Crystal & Space group & Functional & Result & lab value \\
\hline
Y6Pt2C & P21/c & Boltzmann equation in the hybrid HSE06 & coherence fraction κC/κL at 300 K (HSE06, BTE) 16.11 %; HSE06 mean relative line width of the phonon modes at 300 K from the Peierls-Boltzmann equation 2.94 % & - \\
Ba3Nb4O12 & Im-3m & Boltzmann equation in the hybrid HSE06 & coherence fraction κC/κL at 300 K (HSE06, BTE) 8.48 %; HSE06 mean relative line width of the phonon modes at 300 K from the Peierls-Boltzmann equation 1.94 % & - \\
wurtsalt ZnZrN2 & P3m1 & Boltzmann equation in the hybrid HSE06 & coherence fraction κC/κL at 300 K (HSE06, BTE) 2.48 %; κL anisotropy (max/min) at 300 K from the HSE06 phonon BTE 1.06; HSE06 lattice thermal conductivity along the least conductive direction at 300 K 8.90 W/mK; HSE06 mean relative line width of the phonon modes at 300 K from the Peierls-Boltzmann equation 2.99 %; direction-averaged lattice thermal conductivity κ_lat at 300 K from the HSE06 phonon BTE 9.25 W/mK & - \\
Sr3SbBO3 & P63/mmc & Boltzmann equation in the hybrid HSE06 & coherence fraction κC/κL at 300 K (HSE06, BTE) 5.87 %; maximum-to-minimum directional phonon thermal conductivity ratio at 300 K from HSE06 1.02; HSE06 lattice thermal conductivity along the least conductive direction at 300 K 2.53 W/mK; mean fractional phonon linewidth ⟨Γ/ω⟩ at T = 300 K from HSE06 2.5 %; direction-averaged lattice thermal conductivity κ_lat at 300 K from the HSE06 phonon BTE 2.56 W/mK & - \\
Lu2Hf2O7 & C2/m & Boltzmann equation in the hybrid HSE06 & coherence fraction κC/κL at 300 K (HSE06, BTE) 5.64 %; κL anisotropy (max/min) at 300 K from the HSE06 phonon BTE 1.09; HSE06-BTE phonon thermal conductivity at 300 K, minimised over all directions 5.33 W/mK; mean fractional phonon linewidth ⟨Γ/ω⟩ at T = 300 K from HSE06 3.1 %; direction-averaged lattice thermal conductivity κ_lat at 300 K from the HSE06 phonon BTE 5.51 W/mK & - \\
Sr3MnTi2O9 & P-3m1 & Boltzmann equation in the hybrid HSE06 & coherence fraction κC/κL at 300 K (HSE06, BTE) 17.73 %; mean fractional phonon linewidth ⟨Γ/ω⟩ at T = 300 K from HSE06 3.0 % & - \\
HfMoN2 & Pnma & Boltzmann equation in the hybrid HSE06 & coherence fraction κC/κL at 300 K (HSE06, BTE) 0.90 %; HSE06 mean relative line width of the phonon modes at 300 K from the Peierls-Boltzmann equation 0.81 % & - \\
Sr2LuPaO6 & P2_1/c & Boltzmann equation in the hybrid HSE06 & coherence fraction κC/κL at 300 K (HSE06, BTE) 12.62 %; κL anisotropy (max/min) at 300 K from the HSE06 phonon BTE 1.10; HSE06 lattice thermal conductivity along the least conductive direction at 300 K 3.32 W/mK; HSE06 mean relative line width of the phonon modes at 300 K from the Peierls-Boltzmann equation 3.06 %; direction-averaged lattice thermal conductivity κ_lat at 300 K from the HSE06 phonon BTE 3.48 W/mK & - \\
double perovskite Ba2InTaO6 & - & Boltzmann equation in the hybrid HSE06 & coherence fraction κC/κL at 300 K (HSE06, BTE) 6.91 %; κL anisotropy (max/min) at 300 K from the HSE06 phonon BTE 1.00; HSE06-BTE phonon thermal conductivity at 300 K, minimised over all directions 5.56 W/mK; HSE06 mean relative line width of the phonon modes at 300 K from the Peierls-Boltzmann equation 2.32 %; orientation-averaged phonon thermal conductivity at 300 K calculated with the HSE06 hybrid functional 5.56 W/mK & - \\
CuAu-ordered GaAlAs2 & P-4m2 & Boltzmann equation in the hybrid HSE06 & coherence fraction κC/κL at 300 K (HSE06, BTE) 0.07 %; κL anisotropy (max/min) at 300 K from the HSE06 phonon BTE 1.14; HSE06-BTE phonon thermal conductivity at 300 K, minimised over all directions 39.22 W/mK; HSE06 mean relative line width of the phonon modes at 300 K from the Peierls-Boltzmann equation 0.33 %; direction-averaged lattice thermal conductivity κ_lat at 300 K from the HSE06 phonon BTE 42.97 W/mK; average lattice thermal conductivity at 300 K for a grain size of 20 nm (HSE06) 6.24 W/mK & Al0.5Ga0.5As (alloy, F-43m): thermal conductivity = 11 W/(m K) (alloy) \\
PdSeO4 & C2/c & Boltzmann equation in the hybrid HSE06 & coherence fraction κC/κL at 300 K (HSE06, BTE) 4.38 %; κL anisotropy (max/min) at 300 K from the HSE06 phonon BTE 2.50; HSE06-BTE phonon thermal conductivity at 300 K, minimised over all directions 3.47 W/mK; mean fractional phonon linewidth ⟨Γ/ω⟩ at T = 300 K from HSE06 2.3 %; orientation-averaged phonon thermal conductivity at 300 K calculated with the HSE06 hybrid functional 6.27 W/mK & - \\
MgAl2O4 spinel & Fd-3m & Boltzmann equation in the hybrid HSE06 & coherence fraction κC/κL at 300 K (HSE06, BTE) 3.47 %; κL anisotropy (max/min) at 300 K from the HSE06 phonon BTE 1.00; HSE06-BTE phonon thermal conductivity at 300 K, minimised over all directions 36.10 W/mK; HSE06 mean relative line width of the phonon modes at 300 K from the Peierls-Boltzmann equation 0.79 %; orientation-averaged phonon thermal conductivity at 300 K calculated with the HSE06 hybrid functional 36.1 W/mK & thermal conductivity = 15 W/(m K) (ceramic) \\
YWN3 & C2/c & Boltzmann equation in the hybrid HSE06 & coherence fraction κC/κL at 300 K (HSE06, BTE) 4.00 %; κL anisotropy (max/min) at 300 K from the HSE06 phonon BTE 1.94; HSE06-BTE phonon thermal conductivity at 300 K, minimised over all directions 5.66 W/mK; mean fractional phonon linewidth ⟨Γ/ω⟩ at T = 300 K from HSE06 1.7 %; orientation-averaged phonon thermal conductivity at 300 K calculated with the HSE06 hybrid functional 7.75 W/mK & - \\
Ga2BiP & I-42d & Boltzmann equation in the hybrid HSE06 & coherence fraction κC/κL at 300 K (HSE06, BTE) 0.65 %; HSE06 mean relative line width of the phonon modes at 300 K from the Peierls-Boltzmann equation 0.46 % & - \\
Mg4ZnO5 & C2/m & Boltzmann equation in the hybrid HSE06 & coherence fraction κC/κL at 300 K (HSE06, BTE) 5.00 %; κL anisotropy (max/min) at 300 K from the HSE06 phonon BTE 1.84; HSE06-BTE phonon thermal conductivity at 300 K, minimised over all directions 10.96 W/mK; HSE06 mean relative line width of the phonon modes at 300 K from the Peierls-Boltzmann equation 1.50 %; orientation-averaged phonon thermal conductivity at 300 K calculated with the HSE06 hybrid functional 15.59 W/mK & - \\
CaZn2N2 & P-3m1 & Boltzmann equation in the hybrid HSE06 & coherence fraction κC/κL at 300 K (HSE06, BTE) 2.64 %; κL anisotropy (max/min) at 300 K from the HSE06 phonon BTE 1.24; HSE06 lattice thermal conductivity along the least conductive direction at 300 K 8.70 W/mK; HSE06 mean relative line width of the phonon modes at 300 K from the Peierls-Boltzmann equation 2.56 %; direction-averaged lattice thermal conductivity κ_lat at 300 K from the HSE06 phonon BTE 10.14 W/mK & - \\
In4AsP3 & Amm2 & Boltzmann equation in the hybrid HSE06 & coherence fraction κC/κL at 300 K (HSE06, BTE) 0.19 %; κL anisotropy (max/min) at 300 K from the HSE06 phonon BTE 1.15; HSE06 lattice thermal conductivity along the least conductive direction at 300 K 37.8 W/mK; HSE06 mean relative line width of the phonon modes at 300 K from the Peierls-Boltzmann equation 0.59 %; direction-averaged lattice thermal conductivity κ_lat at 300 K from the HSE06 phonon BTE 40.43 W/mK & - \\
SrIn2O4 & Pnma & Boltzmann equation in the hybrid HSE06 & coherence fraction κC/κL at 300 K (HSE06, BTE) 6.84 %; κL anisotropy (max/min) at 300 K from the HSE06 phonon BTE 2.10; HSE06-BTE phonon thermal conductivity at 300 K, minimised over all directions 4.56 W/mK; HSE06 mean relative line width of the phonon modes at 300 K from the Peierls-Boltzmann equation 2.22 %; orientation-averaged phonon thermal conductivity at 300 K calculated with the HSE06 hybrid functional 6.4 W/mK & - \\
delafossite LaCuO2 & R-3m & Boltzmann equation in the hybrid HSE06 & coherence fraction κC/κL at 300 K (HSE06, BTE) 0.81 %; κL anisotropy (max/min) at 300 K from the HSE06 phonon BTE 1.69; HSE06-BTE phonon thermal conductivity at 300 K, minimised over all directions 14.33 W/mK; mean fractional phonon linewidth ⟨Γ/ω⟩ at T = 300 K from HSE06 2.7 %; orientation-averaged phonon thermal conductivity at 300 K calculated with the HSE06 hybrid functional 17.65 W/mK & - \\
Pb3GeO5 & P2_1 & Boltzmann equation in the hybrid HSE06 & coherence fraction κC/κL at 300 K (HSE06, BTE) 39.93 %; κL anisotropy (max/min) at 300 K from the HSE06 phonon BTE 1.33; HSE06 lattice thermal conductivity along the least conductive direction at 300 K 0.665 W/mK; HSE06 mean relative line width of the phonon modes at 300 K from the Peierls-Boltzmann equation 7.61 %; direction-averaged lattice thermal conductivity κ_lat at 300 K from the HSE06 phonon BTE 0.74 W/mK & - \\
BaCu2GeS4 & P3_121 & Boltzmann equation in the hybrid HSE06 & coherence fraction κC/κL at 300 K (HSE06, BTE) 12.04 %; κL anisotropy (max/min) at 300 K from the HSE06 phonon BTE 1.08; HSE06-BTE phonon thermal conductivity at 300 K, minimised over all directions 1.46 W/mK; HSE06 mean relative line width of the phonon modes at 300 K from the Peierls-Boltzmann equation 5.13 %; orientation-averaged phonon thermal conductivity at 300 K calculated with the HSE06 hybrid functional 1.55 W/mK & - \\
fluoborite (Mg3(BO3)F3) & - & Boltzmann equation in the hybrid HSE06 & coherence fraction κC/κL at 300 K (HSE06, BTE) 5.38 %; κL anisotropy (max/min) at 300 K from the HSE06 phonon BTE 2.50; HSE06-BTE phonon thermal conductivity at 300 K, minimised over all directions 7.47 W/mK; HSE06 mean relative line width of the phonon modes at 300 K from the Peierls-Boltzmann equation 1.10 %; orientation-averaged phonon thermal conductivity at 300 K calculated with the HSE06 hybrid functional 11.2 W/mK & - \\
Al2Si2O7 & C2/c & Boltzmann equation in the hybrid HSE06 & coherence fraction κC/κL at 300 K (HSE06, BTE) 2.53 %; κL anisotropy (max/min) at 300 K from the HSE06 phonon BTE 1.19; HSE06-BTE phonon thermal conductivity at 300 K, minimised over all directions 20.17 W/mK; HSE06 mean relative line width of the phonon modes at 300 K from the Peierls-Boltzmann equation 0.75 %; direction-averaged lattice thermal conductivity κ_lat at 300 K from the HSE06 phonon BTE 21.84 W/mK; average lattice thermal conductivity at 300 K for a grain size of 20 nm (HSE06) 6.03 W/mK & - \\
LiGd2RuO6 & P21/c & Boltzmann equation in the hybrid HSE06 & coherence fraction κC/κL at 300 K (HSE06, BTE) 13.39 %; mean fractional phonon linewidth ⟨Γ/ω⟩ at T = 300 K from HSE06 4.0 % & - \\